Computed values

Y6MnSi2S14 (space group P3) by r²SCAN -> B/G 2.01, longitudinal speed of sound 5.62 km/s, shear wave velocity 3.07 km/s, mean sound speed 3.43 km/s, θ_Debye 371 K, minimum lattice thermal conductivity κ_min 0.87 W/m-K
tetragonal Co3ZnAl4 (space group P4/mmm) by r²SCAN (remark: metallic, and in good metals electrons carry most of the heat) -> B/G 1.60, longitudinal speed of sound 6.75 km/s, shear wave velocity 3.94 km/s, mean sound speed 4.37 km/s, θ_Debye 565 K, minimum lattice thermal conductivity κ_min 1.5 W/m-K
hexagonal Hf6VAs2 (space group P-62m) by r²SCAN (remark: metallic, and in good metals electrons carry most of the heat) -> B/G 2.41, longitudinal speed of sound 4.12 km/s, shear wave velocity 2.13 km/s, mean sound speed 2.39 km/s, θ_Debye 265 K, minimum lattice thermal conductivity κ_min 0.65 W/m-K
Rb2Sr2(CO3)3 (space group I213) by r²SCAN -> B/G 2.27, longitudinal speed of sound 4.47 km/s, shear wave velocity 2.36 km/s, mean sound speed 2.64 km/s, θ_Debye 319 K, minimum lattice thermal conductivity κ_min 0.85 W/m-K
tetragonal ScZrAuIn (space group P4mm) by r²SCAN (remark: metallic, and in good metals electrons carry most of the heat) -> B/G 2.59, longitudinal speed of sound 4.13 km/s, shear wave velocity 2.09 km/s, mean sound speed 2.34 km/s, θ_Debye 254 K, minimum lattice thermal conductivity κ_min 0.61 W/m-K
orthorhombic Ti3AuC (space group Cmcm) by r²SCAN (remark: metallic, and in good metals electrons carry most of the heat) -> B/G 2.02, longitudinal speed of sound 5.90 km/s, shear wave velocity 3.23 km/s, mean sound speed 3.60 km/s, θ_Debye 439 K, minimum lattice thermal conductivity κ_min 1.2 W/m-K
SrTm2S4 (space group Pnma) by r²SCAN -> B/G 1.82, longitudinal speed of sound 4.66 km/s, shear wave velocity 2.62 km/s, mean sound speed 2.92 km/s, θ_Debye 302 K, minimum lattice thermal conductivity κ_min 0.67 W/m-K
orthorhombic ZrPdP (space group Pnma) by r²SCAN (remark: metallic, and in good metals electrons carry most of the heat) -> B/G 2.40, longitudinal speed of sound 5.86 km/s, shear wave velocity 3.03 km/s, mean sound speed 3.40 km/s, θ_Debye 402 K, minimum lattice thermal conductivity κ_min 1.0 W/m-K
tetragonal CaCo2Si2N (space group I4/mmm) by r²SCAN (remark: metallic, and in good metals electrons carry most of the heat) -> B/G 2.40, longitudinal speed of sound 7.16 km/s, shear wave velocity 3.70 km/s, mean sound speed 4.15 km/s, θ_Debye 518 K, minimum lattice thermal conductivity κ_min 1.4 W/m-K
tetragonal ScGeO (space group P4/nmm) by r²SCAN (remark: metallic, and in good metals electrons carry most of the heat) -> B/G 2.12, longitudinal speed of sound 6.10 km/s, shear wave velocity 3.28 km/s, mean sound speed 3.67 km/s, θ_Debye 437 K, minimum lattice thermal conductivity κ_min 1.1 W/m-K
Co4NiGa5 (space group P4/mmm) by r²SCAN (remark: metallic, and in good metals electrons carry most of the heat) -> B/G 2.16, longitudinal speed of sound 5.67 km/s, shear wave velocity 3.03 km/s, mean sound speed 3.39 km/s, θ_Debye 444 K, minimum lattice thermal conductivity κ_min 1.3 W/m-K
orthorhombic Zr3AgC (space group Cmcm) by r²SCAN (remark: metallic, and in good metals electrons carry most of the heat) -> B/G 2.26, longitudinal speed of sound 5.39 km/s, shear wave velocity 2.85 km/s, mean sound speed 3.18 km/s, θ_Debye 359 K, minimum lattice thermal conductivity κ_min 0.89 W/m-K